DFT results

crystal	symmetry	system	functional	remark	result	expt.
Hf4S4SeTe3	P3m1	Br dopant on a S site (site 2 of 4), 1 in every 12 substituted	SevenNet-0 (machine-learned potential)	doubtful: it includes the strain energy of another functional's geometry	substitution energy -0.09 eV	-
Ti2STe3	Pm	Bi dopant on a Te site (site 2 of 3), 1 in every 12 substituted	vdW-DF-cx	-	density of states within about 0.4 eV of the Fermi level 0.508 states/eV per atom	-
RhBa6Sb2	P31m	neutral interstitial N, vs. pure elements, 27 atoms/cell	vdW-DF-C09	doubtful: it includes the strain energy of another functional's geometry	formation energy -2.09 eV	-
Ti4SiC2S	P-6m2	neutral S vacancy, 32-atom cell	DFT (PBEsol)	-	density of states within about 0.4 eV of the Fermi level 0.412 states/eV per atom	-
GaAu2Mn	Fm-3m	-	optPBE-vdW	doubtful: it includes the strain energy of another functional's geometry	formation energy -0.05 eV/atom	-
CuLa3SiS7	P6_3	Te dopant on a S site (site 2 of 3), 1 in every 14 substituted	DFT (PBEsol)	-	substitution energy 1.67 eV	-
Al5In2As7	R3m	Pb dopant on an In site (site 1 of 2), 1 in every 6 substituted	mBEEF	doubtful	net spin moment of the cell 0.250 μB; largest spin moment on one atom 0.038 μB	-
Ag4Ge2S4TeSe	Cm	-	hybrid DFT (HSE06)	-	density 5.119 g/cm³; mean distance to the nearest neighbour 2.362 Å; lattice constant a 7.218 Å; lattice constant b 12.05 Å; lattice constant c 6.800 Å; β of the conventional cell 91.35 °	-
BiNi2SbO8	Imm2	-	hybrid DFT (HSE06)	-	net magnetic moment 0.17 μB/atom	-
LiAcSbH	P3m1	neutral Sb vacancy, 32-atom cell	DFT (PBEsol)	doubtful: the moment doesn't fit the electron count, so bands are partly filled on this k-mesh	net spin moment of the cell 0.778 μB; largest spin moment on one atom 0.017 μB	-
SrCa3Zn8	Cm	neutral N interstitial, 36-atom cell	DFT (r2SCAN)	-	largest shift of a host atom 0.361 Å	-
GeBiSbTe4	C2/m	2D sheet, 2-layer	HSE06@PBE	-	computed smallest direct gap 0.908 eV	bulk GeBiSbTe4 (trigonal, R-3m): band gap = 0.2 eV
WC-type VN	-	-	DFT (LDA)	-	density of states within about 0.4 eV of the Fermi level 0.252 states/eV per atom	-
Ti4CP2N	P-3m1	As dopant on a P site, 1 in every 8 substituted	hybrid DFT (HSE06)	-	substitution energy 0.61 eV	-
Ni6Ti7	R-3m	(10-11) facet, 12.3 Å thin film	DFT (r2SCAN)	-	mean distance to the nearest neighbour 2.472 Å; distance between the film's outermost nuclei 11.62 Å; shortest distance between two atoms 2.359 Å	-
SbSe	P-3m1	S dopant on a Se site (site 3 of 3), 1 in every 24 substituted	HSE06+D3(BJ)	-	computed gap between filled and empty levels 0.000 eV	-
La2Sc4Ge3O2	I4/mmm	Se substituting for O, 1 in 6	BEEF-vdW	doubtful: it includes the strain energy of another functional's geometry	substitution energy 4.88 eV	-
In2ZnSSe3	P1	I dopant on a Se site (site 2 of 3), 1 in every 15 substituted	PET-OMat-S (machine-learned potential)	-	substitution energy 0.37 eV	-
CuIrZr	Cmcm	-	vdW-DF3-opt1	-	density of states within about 0.2 eV of the Fermi level 0.590 states/eV per atom	-
Hg3Se2Te	Cc	(010) facet, 20.0 Å thin film	DFT (LDA)	doubtful: it includes the strain energy of another functional's geometry	surface energy 0.28 J/m2	-
InAgP2Se6	P-31c	2D sheet, 4-layer	HSE06+D3	-	ionization energy 6.06 eV	-
Ta6CN2	P-3m1	neutral Ta vacancy (site 2 of 3), vs. pure elements, 36 atoms/cell	DFT (r2SCAN)	-	formation energy 2.66 eV	-
GdMg3	Fm-3m	neutral Mg vacancy (next to 4 Gd and 4 Mg), supercell size: 32 atoms	DFT (PBEsol)	not the ground state; doubtful	net spin moment of the cell 57.87 μB	-
NiTa	P4/nmm	-	EAM (force field)	without LO-TO splitting	highest zone-center phonon frequency 232 cm-1	-